Computed values

wurtzite ZnO with Sc on 8.33% of the cation sites and compensating vacancies on 4.17% of the cation sites, stress-free, one quasi-random Zn42Sc4O48 cell, single domain by HSE06 (remark: the same calculation in r2SCAN+rVV10 missed its lab check) => piezo coefficient d31 -14.2 pm/V, piezo coefficient d15 -8.5 pm/V
polar orthorhombic HfO2 (space group 29) with cation-site Na at 6.25% and compensating O vacancies on 4.69% of the O sublattice, cell and ions relaxed to zero stress, single Hf30Na2O61 SQS cell, single-domain state, 1 along the long axis, 3 along P measured from the fluorite phase by PBEsol (remark: not checked against measurements) => piezo coefficient d31 4.8 pm/V, piezo coefficient d32 -4.4 pm/V, piezo coefficient d15 4.2 pm/V, piezo coefficient d24 13.3 pm/V